DFT results

Sb₄S₃ (space group R-3m), -1% biaxial strain in the (0001) plane
functional: r2SCAN+D3(BJ)
lattice parameter along the a axis: 3.976 Å
length of lattice vector c: 80.21 Å
volumetric mass density: 5.293 g cm⁻³
mean NN distance: 2.749 Å
minimum first-shell distance around S: 2.668 Å
maximum first-shell S–neighbour separation r_max: 2.903 Å

CsBe4As3 (space group P4/mmm)
functional: r2SCAN+D4
electron effective mass m*: 0.36 m_0

MnFe₃S₄ (space group P-42m), on the lattice of MnFe3Se4
functional: AM05
calculated energy band gap: 0.0 eV

Ta₂PdSb₃ (space group P-4m2)
functional: PBEsol
c33: 250.8 GPa
c44: 59.56 GPa
Poisson's ratio (Hill): 0.313
longitudinal sound velocity vl (polycrystalline): 4.455 km s⁻¹
shear sound speed (polycrystalline): 2.323 km s⁻¹
Debye temperature (elastic): 285.5 K

InGa₅P₂As₄ (space group Pm), -1.2% biaxial strain in the (001) plane
functional: PBEsol
electron effective mass m*: 0.05 m_0

AgAuCaO₂ (space group C2/c)
functional: r2SCAN
average volume per atom: 17 Å³/atom

BaTa₂As₂O₁₁ (space group R-3m)
functional: SevenNet-l3i5 (machine-learned potential)
Voigt–Reuss–Hill shear modulus: 42.94 GPa
aggregate Young's modulus Y (VRH): 107.6 GPa
c11: 171.8 GPa
c12: 71.48 GPa
c13: 36.98 GPa
c33: 81.10 GPa

Sb₂S₃ (space group P2₁/m)
functional: r2SCAN+D3(BJ)
lattice parameter along the a axis: 7.868 Å
length of lattice vector b: 3.821 Å
length of lattice vector c: 8.341 Å
volumetric mass density: 4.509 g cm⁻³
mean NN distance: 2.534 Å
lattice angle β of the conventional cell: 93.85 degrees
expt.: Sb2S3 (black, Pnma): density = 4.6 g/cm³ (298 K)

Nb2PtAl3 (space group P63/mmc)
functional: LDA
D(E) averaged from about 0.4 eV below to about 0.4 eV above EF: 0.434 states/eV per atom

zinc-blende MgTe, +1% biaxial strain in the (110) plane, other dimensions held
functional: PBEsol
calculated energy band gap: 2.2 eV
expt.: unstrained MgTe (zincblende, F-43m): band gap = 3.4 eV (direct, low temperature)

LaBiO₄ (space group C2/c), +1% uniaxial strain along [010]
functional: HSE06
calculated energy band gap: 2.7 eV

CoWAs₂ (space group P6₃/mmc)
functional: MACE-MPA-0 (machine-learned potential)
average volume per atom: 15 Å³/atom

YbNiIn2 (space group Cmcm), -1% uniaxial strain along [010]
functional: r2SCAN
maximum first-shell In–neighbour separation r_max: 3.383 Å
strain averaged over the two transverse directions: 0.263 %

CoGe2 (space group C2/m)
functional: r2SCAN
D(E) averaged from about 0.2 eV below to about 0.2 eV above EF: 0.459 states/eV per atom
Voigt–Reuss–Hill shear modulus: 66.41 GPa
aggregate Young's modulus Y (VRH): 171.6 GPa
Poisson's ratio (Hill): 0.292
longitudinal sound velocity vl (polycrystalline): 5.340 km s⁻¹
shear sound speed (polycrystalline): 2.895 km s⁻¹

CsLuCl₂Br₂ (space group R3m), at 0.5 GPa
functional: PBEsol
remark: doubtful
electron effective mass m*: 1.44 m_0

MgHg₄Zn₃Se₈ (space group P3m1)
functional: HSE06
calculated minimum direct band gap: 0.826 eV